compound	symmetry	system	theory	remark	result
In2AlBAs4	Amm2, no. 38	1 GPa	r²SCAN	-	longest distance from B to its first shell of neighbours 2.307 Å; change in volume -1.363 %
Sr2SeH2	I4/mmm	+4.5% shear strain between [110] and [001]	optB88-vdW	-	calculated smallest direct gap 2.436 eV
In6AlP6Sb	R3m, no. 160	-	MACE-MPA-0 (machine-learned potential)	-	elastic constant C44 22.19 GPa; Poisson's ratio (Hill average) 0.326; Vickers hardness (empirical estimate) 3.892 GPa; longitudinal speed of sound in a polycrystal 4.697 km/s; transverse speed of sound in a polycrystal 2.388 km/s; elastic Debye temperature 266.1 K
Ti2NAs	P6_3/mmc, no. 194	-	MS2	-	volume 12.7 Å³/atom
zinc-blende AlP	F-43m	+3.6% uniaxial strain along [111]	GFN1-xTB (tight binding)	-	energy relative to the unstrained cell 9.923 meV/atom; uniaxial stress, positive in tension 4.077 GPa
Fe6Ga2C (iron gallium carbide)	P4/mmm, no. 123	-	LDA	-	density of states within about 0.2 eV of the Fermi level 0.844 states/eV per atom; spin polarisation near the Fermi level -66.44 %; largest spin moment on one atom 2.212 μB
intermetallic Nb5Cu	P4/mmm, no. 123	-	HSE06	-	bulk modulus 174 GPa
HgAlSI	P3m1, no. 156	-	PBEsol	doubtful: it relaxed to a cell whose proportions differ from the given one's by over 8%	bulk modulus 19 GPa
CdSc2S4 (cadmium scandium sulfide)	P-42m, no. 111	-	HSE03	-	electron effective mass 0.39 m_e
Ga5C3N	P6_3mc, no. 186	-	PET-MAD-S 1.6 (machine-learned potential)	-	shear modulus (Hill average) 98.53 GPa; Young's modulus (Hill average) 242.6 GPa; elastic constant C11 318.5 GPa; elastic constant C12 115.7 GPa; elastic constant C13 62.52 GPa; elastic constant C33 253.8 GPa
YTlSSe	P-6m2, no. 187	uniaxial strain ∥ [0001]: -1.2%	HSE06	-	lowest optical phonon at the zone centre (negative if imaginary) 33.13 cm⁻¹
Hg4Mg3Se2Te5	R3m, no. 160	-	PET-OMat-S (machine-learned potential)	-	elastic constant C44 10.32 GPa; Poisson's ratio (Hill average) 0.342; longitudinal speed of sound in a polycrystal 2.995 km/s; transverse speed of sound in a polycrystal 1.468 km/s; elastic Debye temperature 151.7 K
ordered Si0.5Sn0.5	P6_3mc, no. 186	-	HSE06	-	calculated band gap 0.96 eV
β-arsenic(III) telluride	R-3m, no. 166	uniaxial strain ∥ [0001]: -3%	CHGNet 0.3.0+D3(BJ) (machine-learned potential)	-	lowest optical phonon at the zone centre (negative if imaginary) 16.67 cm⁻¹
PbMgS2	R-3m	-	MS2	doubtful: it includes the strain energy of another functional's geometry	formation energy -1.01 eV/atom
AuSnSb (gold tin antimonide)	P3m1, no. 156	6 GPa	r²SCAN+SOC	-	density of states within about 0.2 eV of the Fermi level 0.391 states/eV per atom; mean Fermi velocity 11.61 10⁵ m/s